Calculated properties

At the WC level, Mg2HgBeTe4 [P3m1] shows an atomic volume of 30.8 Å³/atom.
According to DFT (r2SCAN), cobalt nickel selenide (CoNi₃Se₄) [P4̄3m, #215] (biaxial ε∥ = -0.5%, (110) plane) has an atomic volume of 18.5 Å³/atom.
According to PET-MAD-S 1.6 (machine-learned potential), Mg3Cu2Zn2P4 [P-3m1] (-1.6% uniaxial strain along [11-20]) has an E(ε) − E(0) of 1.645 meV per atom and an applied uniaxial stress (σ > 0 for tension) of -2.058 GPa.
At the r²SCAN+D3(BJ) level, Nb5Te2 [I4/mmm] shows a density of electronic states g(E) within roughly 0.2 eV on either side of the Fermi level of 0.796 states/eV per atom.
At the HISS level, La4Zn4InGa3 [Pm] shows a density of electronic states g(E) within roughly 0.4 eV on either side of the Fermi level of 0.405 states/eV per atom.
At the hybrid DFT (HSE06) level, intermetallic HfPdMn [I4mm, #107] shows a density of electronic states g(E) within roughly 0.4 eV on either side of the Fermi level of 0.463 states/eV per atom and a highest spin moment of any atom of 4.213 μB.
According to WC, intermetallic HfFe₄Pt [F4̄3m, #216] (tetrahedral spin order) has a density of electronic states g(E) within roughly 0.2 eV on either side of the Fermi level of 1.531 states/eV per atom, a highest spin moment of any atom of 1.694 μB and a total energy with respect to the ferromagnetically initialised state of 204.8 meV per Fe atom.
According to DFT (r2SCAN), gold rhodium oxide (AuRhO₂) [R3̄m, #166] has an absorption edge at α = 10 μm⁻¹ of 1.540 eV, a spectral reflectance at 589 nm of 41.38 %, a n at 589 nm of 3.590, a 589 nm extinction coefficient of 1.852 and a 193 nm extinction coefficient of 1.198.
According to DFT-PBEsol, UNi2B2C [I4/mmm] (+2.25% uniaxial strain along [110]) has a density of electronic states g(E) within roughly 0.4 eV on either side of the Fermi level of 1.018 states/eV per atom, a highest spin moment of any atom of 1.085 μB, an E(ε) − E(0) of 5.697 meV per atom and an applied uniaxial stress (σ > 0 for tension) of 7.225 GPa.
According to PBEsol+DMFT, barium copper oxide (BaCu₂O₃) [Cmmm, #65] has a largest lasting magnetic moment of any d shell in the paramagnetic regime of 0.786 μB and a largest instantaneous d-electron local moment of 0.918 μB.
According to r²SCAN+D3(BJ), AlGa₂N₂Sb [P6₃mc, #186] (remark: doubtful) has a density of electronic states g(E) within roughly 0.4 eV on either side of the Fermi level of 0.180 states/eV per atom.
At the DFT-PBEsol level, scandium rhodium nickel boride (ScRh₂NiB) [P4/mmm, #123] shows a calculated band gap of 0.00 eV.
At the rev-vdW-DF2 level, NiGeOS [P4/nmm, #129] shows a density of electronic states g(E) within roughly 0.2 eV on either side of the Fermi level of 0.496 states/eV per atom.
At the rev-vdW-DF2 level, Sn₂Si₅C₄Ge₃ [R3m, #160] (at a pressure of 1.5 GPa) shows an atomic volume of 16.3 Å³/atom.
At the rVV10 level, V3Hf4Ga [Pmmm] (remark: doubtful) shows an E_f of 0.02 eV/atom.
According to DFT (r2SCAN), titanium ruthenium cobalt antimonide (Ti₂RuCoSb₂) [R3m, #160] has a density of electronic states g(E) within roughly 0.2 eV on either side of the Fermi level of 0.853 states/eV per atom.
At the MACE-MPA-0 (machine-learned potential) level, GaIn₅P₄Sb₂ [Pmm2, #25] (biaxial ε∥ = +0.8%, (010) plane) shows an atomic volume of 28.7 Å³/atom.
At the revTPSS level, titanium cobalt carbide (TiCoC₂) [P4/nmm, #129] shows a density of electronic states g(E) within roughly 0.2 eV on either side of the Fermi level of 0.558 states/eV per atom.
According to DFT (r2SCAN), intermetallic Os₃Pd₄ [C2/m, #12] (in the Fe₃Pd₄ lattice) has a Debye temperature ΘD from the average sound velocity of 397.1 K.
According to GLLB-SC, delafossite GaAgO₂ [R3̄m, #166] (biaxial ε∥ = +0.75%, (0001) plane) has a calculated direct band gap of 2.821 eV. As measured, unstrained GaAgO2 (β, cristobalite structure, Pna21) has a band gap of 2.18 eV.
According to GLLB-SC, Y₂SeO₆ [I4̄2m, #121] (biaxial ε∥ = -3%, (110) plane) (remark: doubtful) has a reciprocal of the direction-averaged inverse hole effective mass of 2.011 m_0.
According to DFT (r2SCAN), intermetallic Ni₅InCu₄Bi₂ [Cm, #8] has an atomic volume of 13.9 Å³/atom.
According to hybrid DFT (HSE06), Ag2Sb2MnSe6 [C2/m] has a net magnetization of 0.43 μB per atom.
At the hybrid DFT (HSE06) level, monoclinic Cu2SiS3 [Cc] (at 10 GPa) shows a maximum first-shell S–neighbour separation r_max of 2.257 Å and a ΔV/V0 of -9.447 %.
According to hybrid DFT (HSE06), Ti₃SiGe [Cmcm, #63] has a calculated band gap of 0.00 eV.
According to DFT-PBEsol, Ta₂K₂Se₃S [P3m1, #156] has a lowest optical-branch frequency at the BZ center (negative for an imaginary mode) of 35.64 1/cm.
At the DFT-PBEsol level, CuFeAg₂As₂O₈ [P4̄, #81] shows a Hill-averaged shear modulus GH of 19.35 GPa, a Hill-averaged Young's modulus of 52.37 GPa, a single-crystal elastic constant C11 of 156.1 GPa, a single-crystal elastic constant C12 of 99.02 GPa, a single-crystal elastic constant C13 of 52.71 GPa and a single-crystal elastic constant C33 of 38.22 GPa.
At the optB86b-vdW level, intermetallic Hf₅Fe₄Au [P4/mmm, #123] shows a calculated band gap of 0.00 eV.
According to hybrid DFT (HSE06), potassium ruthenium oxide (KRuO₃) [P2₁/c, #14] (biaxial ε∥ = +1%, (001) plane) has an a-axis lattice constant of 7.339 Å, a lattice parameter b of 5.502 Å, a unit-cell parameter c of 11.59 Å, a crystal density of 3.053 g/cc, a mean NN distance of 1.956 Å and a shortest O–X distance (X in the first shell) of 1.712 Å.
According to DFT-PBEsol, Rb₆O₂ClBr [Cmmm, #65] has a calculated band gap of 0.61 eV.
According to DFT (r2SCAN), CaGeO₃ wollastonite ((001) in-plane biaxial strain of +2.4%, no out-of-plane cell relaxation) (remark: doubtful) has a reciprocal of the direction-averaged inverse hole effective mass of 6.500 m_0.
According to DFT (LDA), intermetallic Ti₅Co₆Ni [Immm, #71] (at a pressure of 3 GPa) has a calculated band gap of 0.00 eV.